{"formula": "reaction MoH2(Cp)* → MoH(Cp)* + H* on Si-terminated tetragonal MoSi2(112)", "xc": "rev-vdW-DF2", "d_TS(Mo-H), breaking bond [Å]": 2.21, "transition-state imaginary-mode wavenumber with immobile slab atoms, sign dropped [cm⁻¹]": 363, "total net Bader charge of the adsorbed species in the TS geometry [e]": -0.26}
{"formula": "a free-standing (111) film of 5 cation layers cut from polar orthorhombic (Pca21) HfO2", "case": "polar axis c, at +1.5% biaxial strain, with 1 × (OH⁻ added on the positive face and H⁺ added on the negative face) per 46 Å² cell", "xc": "r2SCAN on r2SCAN+rVV10 geometries", "remark": "not checked against measurements", "surface energy (mean of both faces, relative to the equally strained crystal and free H2O at 0 K) [J/m2]": 1.15, "energy relative to the bulk monoclinic (P21/c) phase without strain and free H2O at 0 K [meV per cation]": 406.2, "total energy of the uncleaved crystal at matching strain relative to that of undeformed monoclinic bulk (space group P21/c) [meV per cation]": 73.8, "H₂O uptake energy of the bare film, normalised to the number of charge pairs placed on its faces (negative if favourable) [eV]": -2.239}
{"formula": "aqueous Si–N cleavage of the Si(NH₂)₃-NHSiH₃ cluster model of SiN_x with water as the reactant and H₃PO₄ as the promoter", "case": "3 further explicit waters, etchant at 1 mol/L, associative path", "xc": "PBE0-D3(BJ)/SMD//B3LYP-D4", "remark": "this method missed its lab check; probably overstates the barrier, as another protonated group would leave first; ωB97M-V's Si-N barriers are far below those from measured etch rates", "overall free-energy barrier ΔG‡ (25 °C, largest climb from the reactants or any earlier minimum, even an off-pathway one) [kJ/mol]": 78.1, "log₁₀(k_TST/s⁻¹) per bond (25 °C, [etchant] = 1 M)": -0.9}
{"formula": "Σ55 (756)[11-2] symmetric tilt grain boundary in bcc Mo", "xc": "PBEsol", "remark": "not checked against measurements", "W_sep [J/m2]": 4.75}
{"formula": "amorphous InGaZnO4 (cooled at 270 K/ps)", "case": "O atom (bonded to 2 In and 1 Ga; 3.80 Å from the defect) at an O vacancy (charge 0; the missing O was bonded to 2 In and 1 Ga; nearest metals In at 1.7 Å, In at 1.8 Å, Ga at 2.4 Å, Ga at 3.5 Å and In at 3.7 Å)", "xc": "r²SCAN", "remark": "such values missed their lab check; a learned potential made the glass; includes a lasting rearrangement of the glass; the sign means little, as η is near 1", "oxygen-17 quadrupolar coupling C_Q [MHz]": 5.07, "electric field gradient asymmetry parameter": 0.94}
{"formula": "hydroxylated MgO(111) surface with 13.1 bridging OH groups per nm²", "case": "C atom (in C2F3O2; bonded to 2 O and C) of the adsorbed product of the step OH* + CF3COOH → O2CCF3* + H2O, coverage 1.09 per nm²", "xc": "PBEsol ΔSCF on r2SCAN+rVV10 geometries", "remark": "its lab check passed, but had no case like this; the product may have lower forms; less sure, as electrons probably drifted into a level that the hole pulls down", "E_B(C 1s) (adsorbate-free surface E_vac = 0, calibrated to one experimental line) [eV]": 291.74}
{"formula": "the gas-phase dissociative ionization e⁻ + Ti(NH2)(NMe2)2 → Ti(NMe2)2⁺ + NH2 + 2 e⁻", "xc": "B2GP-PLYP-D3(BJ)//ωB97X-D3(BJ)", "remark": "not checked against measurements", "minimum energy thermochemically required for the reaction at 0 K [eV]": 9.79}
{"formula": "3C-SiC", "case": "Si-site La (LaSi)", "xc": "r2SCAN with HSE06 band edges", "remark": "less sure for a partly filled d or f shell; this method missed its lab check", "transition level ε(0/−) measured from the VBM [eV]": 1.52, "transition level ε(0/−) measured down from the CBM [eV]": 0.71}
{"formula": "wurtzite GaN", "sg": "P63mc", "case": "interstitial Ga, net spin 0 μB at charge +3 and 1 μB at charge +2", "xc": "HSE06", "remark": "such energies were too low in their lab check", "vertical absorption energy for exciting an electron from the defect at charge +2 to the conduction band [eV]": 2.01, "E_em for hole capture at q = +2 (vertical, if radiative) [eV]": 1.20}
{"formula": "gaseous TaCl3(OEt)⁺", "case": "singlet, cation of: trichloro(ethoxo)tantalum", "xc": "ωB97X-D3(BJ)", "Hirshfeld partial charge on tantalum [e]": 0.83, "Hirshfeld charge q(Cl) per atom [e]": 0.01, "stockholder (Hirshfeld) charge on the EtO ligand [e]": 0.14}
{"formula": "layered hexagonal (held flat) Al0.75Sc0.25N with Ga on 16.7% of the cation sites", "case": "clamped to the wurtzite phase's (0001) plane at +3% biaxial strain, one quasi-random Al28Sc12Ga8N48 cell", "xc": "LDA", "remark": "not checked against measurements", "energy relative to the wz film [meV per formula unit]": 116.9}
{"formula": "alpha-SnO", "sg": "P4/nmm", "case": "interstitial Ru", "xc": "r2SCAN+rVV10 with HSE06 band edges", "remark": "a lower state may be missing; a further charge may be stable; this method missed its lab check", "lowest thermodynamically stable charge state [e]": 0.00}
{"formula": "alpha-quartz SiO2", "sg": "P3221", "case": "Ga on Si's site next to interstitial H, net spin 1 μB at charge -1 and 0 μB at charge -2, in a metastable form at charge -1", "xc": "HSE06", "remark": "one charge is never the lowest (negative U); the pair isn't bound at some charges", "transition level ε(−/2−) measured from the VBM [eV]": 5.68, "transition level ε(−/2−) measured down from the CBM [eV]": 2.14}
{"formula": "reaction Rh(acac)(CO)2(g) + 27/2 H2O2(g) → Rh(s) + 7 CO2(g) + 17 H2O(g)", "case": "acac: acetylacetonate", "xc": "ωB97M(2) with measured sublimation enthalpies", "remark": "the same calculation in ωB97M-V missed its lab check", "ΔH_298K for the reaction [eV]": -45.36}
{"formula": "otherwise H-covered Si(001)-2×1 with rebonded SB steps", "case": "reaction PH3(g) → PH2* + H* (dissociative adsorption) at the two atoms of the upper terrace's last dimer (bare Si and bare Si), 4.73 nm² cell", "xc": "transition-state theory on HSE06-D3(BJ)//r2SCAN+rVV10 with a CCSD(T) cluster correction", "remark": "r2SCAN+rVV10 missed its lab check on barriers", "log10 of the rate constant in s⁻¹ from the adsorbed state at 800 °C": 9.6, "log10 of the rate constant in s⁻¹ from the adsorbed state at 1000 °C": 10.1}
{"formula": "SiO₂ on (001) silicon (model 2)", "case": "O atom (bonded to 2 Si at 1.62 Å with an angle of 171°; 2.2 Å from the defect's centre; 2.0 Å into the amorphous SiO2 from the interface) at an O vacancy (charge 0; 1.4 Å into the amorphous SiO2 from the interface) in a stack", "xc": "HSE06", "remark": "one small model of the interface", "ground-state IAO charge of O [e]": -0.93}
{"formula": "reaction Ni(CO)4* → Ni(CO)3* + CO* on Al/Ni-terminated NiAl(110) precovered with 2.1 C2H5 per nm²", "case": "0.94 nm² cell", "xc": "harmonic transition-state theory on optB88-vdW//rev-vdW-DF2", "remark": "the same calculation in rev-vdW-DF2 missed its lab check on clean surfaces' barriers; an adsorbed state may be short-lived; no saddle was found on the path; may be too fast, as any rise to the separated fragments isn't counted", "log10(k_1/s⁻¹), forward step, T = 200 °C": 12.4, "log10(k_1/s⁻¹), forward step, T = 300 °C": 12.7, "log10(k_1/s⁻¹), forward step, T = 400 °C": 12.9}
{"formula": "Si2ON2", "sg": "Cmc21", "case": "Cl on N's site", "xc": "r2SCAN with HSE06 band edges", "remark": "such peaks were too low in GaN", "luminescence band maximum for radiative capture of an electron by the defect with charge +2 [eV]": 1.11}
{"formula": "Cu", "sg": "Fm3̄m", "case": "suspended (111)-oriented film, 1.24 nm in thickness,, 6 atomic layers, with 9 H atoms/nm² adsorbed in an ordered layer on the top face", "xc": "RPBE on rescaled r2SCAN geometries", "remark": "not checked against measurements", "adsorption energy per H atom relative to ½ H₂ (negative = bound, no ZPE) [eV]": -0.04}
{"formula": "surface-bound Cl atom on Si-terminated CoSi₂(111)", "xc": "detailed balance with unit sticking on r2SCAN+rVV10//rev-vdW-DF2", "remark": "the same calculation in rev-vdW-DF2 missed its lab check on binding energies", "log10 of the thermal desorption rate constant k_des in s⁻¹ at 200 °C": -21.1, "log10 of the thermal desorption rate constant k_des in s⁻¹ at 300 °C": -14.9, "log10 of the thermal desorption rate constant k_des in s⁻¹ at 400 °C": -10.6}
{"formula": "reaction PBr₂(g) + e⁻ → PBr⁺(g) + Br⁻(g) + e⁻", "xc": "r2SCAN-D4//ωB97X-D3(BJ)", "remark": "not checked against measurements", "minimum energy thermochemically required for the reaction at 0 K [eV]": 8.53}
{"formula": "Cl segregant at the coincidence interface between Mo(110) and β-Si₃N₄(0001)", "case": "one solute atom per 1.05 nm², matched at 15:2 surface cells, rotated by 19.5°, Si3N4 strained by 3.6% and 1.5%", "xc": "PBEsol", "remark": "the same calculation in r2SCAN missed its lab check; an idealized interface, with no sites tried inside the Si3N4; the fracture surfaces are metastable; includes a transfer of charge that parted faces wouldn't have", "free-surface minus interface segregation energy per solute atom (Rice-Wang, negative = embrittling), with the solute on the Si₃N₄ fracture surface [eV]": -2.55}
{"formula": "electron-attachment-induced cleavage of vapor-phase SbHBr₂ into neutral SbHBr and the atomic bromine anion", "xc": "ωB97M-V//ωB97X-D3(BJ)", "remark": "not checked against measurements", "minimum energy thermochemically required for the reaction at 0 K [eV]": -0.61}
{"formula": "amorphous In-Ga-Zn-O (In:Ga:Zn = 4:2:3)", "case": "O atom (bonded to 1 In and 3 Zn at 2.00 to 2.21 Å), defect-free, quenched sample 2", "xc": "HSE06 on r2SCAN geometries", "remark": "such values missed their lab check; a learned potential made the glass", "oxygen-17 quadrupolar coupling C_Q [MHz]": -3.40}
{"formula": "the gas-phase dissociative electron attachment e⁻ + CH2FCHF → CHF=CHF + H⁻", "case": "parent molecule: 1,2-difluoroethyl radical", "xc": "CCSD(T)//ωB97X-D3(BJ)", "remark": "not checked against measurements", "minimum energy thermochemically required for the reaction at 0 K [eV]": 0.87}
{"formula": "monoclinic HfO₂(010) slab contacted on both sides by TiN(001), with a surplus of 3.7 O atoms nm⁻²", "case": "F on N's site (in the electrode's outer plane; nearest its centre are F at 0.0 Å, Ti at 2.2 Å and Ti at 2.3 Å) in a stack", "xc": "PBEsol on r2SCAN geometries", "remark": "atoms' shifts narrowly missed their lab check; one small model of the interface", "change in initial-state Ti 2p binding energy caused by the defect at one atom 2.2 Å from its centre [eV]": -0.01, "defect-induced initial-state Ti 2p binding-energy shift averaged over 4 atoms 2.3 Å from the defect center [eV]": -0.19, "defect-induced initial-state O 1s binding-energy shift averaged over 2 atoms 2.9 Å from the defect center [eV]": 0.04, "defect-induced N 1s BE shift without final-state effects (mean of 2 atoms 2.9 Å from the defect center, lower signed value of the 2 site types there) [eV]": -0.12, "defect-induced N 1s XPS binding energy shift in the initial-state approximation, averaged over the 3 atoms forming the higher-valued of 2 sets located 2.9 Å from the center of the defect [eV]": 0.03, "initial-state contribution to the defect-induced N 1s binding-energy shift ΔE_B of an individual atom 3.0 Å from the defect center (algebraically lower of 2 distinct shifts at that distance) [eV]": -0.03}
{"formula": "TiSi₂", "sg": "Fddd", "case": "suspended (111)-oriented film, 1.24 nm in thickness,, with a the shortest axis and c the longest, 20 atomic layers, both faces Si-terminated and cut 0.28 Å above the next Si layer", "xc": "RPBE on rescaled r2SCAN geometries", "remark": "this method missed its lab check on elements' work functions; partly reconstructed from the ideal cut", "work function [eV]": 4.86}
{"formula": "amorphous In-Ga-Zn-O (In:Ga:Zn = 1:3:2)", "case": "24 Zn atoms, defect-free, quenched sample 5", "xc": "r2SCAN with semicore states", "remark": "such values missed their lab check; a learned potential made the glass", "site-averaged absolute value of C_Q for ⁶⁷Zn (all Zn sites) [MHz]": 22.3, "mean abs(C_Q) of ⁶⁷Zn (21 sites, Zn–O CN = 4) [MHz]": 22.7, "mean abs(C_Q) of ⁶⁷Zn (3 sites, Zn–O CN = 5) [MHz]": 20.1}
{"formula": "clean (111) facet of Cu₂O", "case": "ordered monolayer of the carboxylic acid C13H23F3O2 (R-COOH → RCOO* + H*, R = 12,12,12-trifluorododecyl, H* on a surface anion), 3.23 molecules per nm², 1 per cell", "xc": "r2SCAN+rVV10 on rev-vdW-DF2 geometries", "remark": "not checked against measurements; a non-stoichiometric surface may be more stable; protons moved, so the layer isn't quite the equation's product; includes a rearrangement of the surface", "energy of reaction per attached molecule starting from the unfunctionalised substrate and the gas (negative if downhill) [eV]": -2.57}
{"formula": "the reaction N2H4* → 2 NH2* on Ru(0001) precovered with 5.9 NH per nm²", "case": "1.02 nm² cell", "xc": "harmonic transition-state theory on r2SCAN+rVV10//rev-vdW-DF2", "remark": "the same calculation in rev-vdW-DF2 missed its lab check on clean surfaces' barriers; the layer rearranges into a lower form than its reference", "log10 of the backward rate constant in site⁻¹ s⁻¹ at 300 °C and unit coverages": -7.0}
{"formula": "a-InGaO (In:Ga = 1:2)", "case": "O atom (neighbours Ga at 1.96 Å (which has 4 O), Ga at 2.01 Å (5 O), In at 2.14 Å (6 O), In at 2.48 Å (6 O); 2.43 Å from the defect) at an O vacancy (charge +1; the missing O was bonded to 3 Ga; nearest metals Ga at 1.6 Å, Ga at 1.9 Å, Ga at 2.2 Å, In at 3.2 Å and Ga at 3.7 Å)", "xc": "LAK on r2SCAN geometries", "remark": "not checked against measurements; a learned potential made the glass; this form is never the stable one in HSE06", "Fermi contact coupling A_iso of ¹⁷O [MHz]": -59.9, "¹⁷O hyperfine tensor eigenvalue closest to zero [MHz]": -52.2, "¹⁷O hyperfine tensor eigenvalue of second-largest magnitude [MHz]": -52.4, "principal ¹⁷O HFCC (largest in magnitude) [MHz]": -75.2}
{"formula": "the aqueous cleavage of the Si-C bond of Si(OH)3-CH=CH2 (a cluster model of a low-k film, as made or after a plasma) by HF2⁻", "case": "3 further explicit waters, etchant at 1 mol/L, associative path", "xc": "ωB97M-V/SMD//B3LYP-D4", "remark": "this method missed its lab check", "ΔG‡(25 °C, largest rise from reactants or any earlier minimum) [kJ/mol]": 119.8, "log₁₀(k_TST/s⁻¹) per bond (25 °C, [etchant] = 1 M)": -8.2, "decimal logarithm of the second-order Eyring rate coefficient per bond in dm³ mol⁻¹ s⁻¹ at 25 °C and infinite dilution": -8.2}